Calculated properties

[PBEsol+D3] trigonal ordered In0.5Al0.5N (P3m1), (11-20) slab, 6.7 Å film: CBM depth below vacuum = 4.23 eV
[GGA-PBE] rhombohedral Be3HgS2Se2 (R3m), (11-20) slab, 3.6 Å film: theoretical lowest direct bandgap = 2.954 eV
[HSE] tetragonal zirconia, (100) slab, 5.4 Å film: theoretical band gap E_g = 4.13 eV; vs experiment: bulk ZrO2 (tetragonal, P42/nmc): band gap = 5.8 eV
[DFT-LDA] rhombohedral antimony telluride (Sb2Te3) (R-3m), freestanding sheet, 3 layers: CBM depth below vacuum = 4.61 eV